## TiW3S5Te3 (P3m1)
r²SCAN+D3(BJ) results
theoretical density: 7.632 g/cm³
avg. NN distance r_NN: 2.494 Å
unit-cell edge length a: 3.325 Å
length of lattice vector c: 25.96 Å
avg. NN distance at the W site (6 neighbors): 2.523 Å

## Mo2VC2 (R-3m)
GGA-PBEsol results
atomic volume: 10.8 Å³ per atom

## SSeSi (Ima2, No. 46), +2% (010) biaxial strain, out-of-plane dimension fixed
rVV10 results
remark: doubtful: it relaxed to a cell whose proportions differ from the given one's by over 8%; without LO-TO splitting
highest phonon wavenumber at q = 0 (without LO–TO splitting): 538 cm-1

## NaCl-type InSe, (001) in-plane biaxial strain of +2.25%
TPSS results
remark: doubtful: the k-mesh, or the interpolation on it, may be too coarse
atomic volume: 26.1 Å³ per atom